Calculations on an H atom (of a hydroxyl; nearest O at 0.971 and 2.51 Å; its O has Ga at 1.90 Å (which has 4 O), In at 2.30 Å (6 O)) at interstitial H (charge -1; as a hydroxyl; nearest metals Ga at 2.4 Å, In at 2.6 Å, In at 2.6 Å, Zn at 3.0 Å and Ga at 3.2 Å) in amorphous InGaZnO4 (cooled at 270 K/ps) with HSE06 on r2SCAN geometries (remark: such values missed their lab check, which had only other elements; a learned potential made the glass; it may ionize in a larger cell; metals trap two of the electrons, and in HSE06 such forms are almost never as stable as charge +1; includes a lasting rearrangement of the glass) yield a quadrupole coupling C_Q of ²H of 0.284 MHz and a field-gradient asymmetry η of 0.04.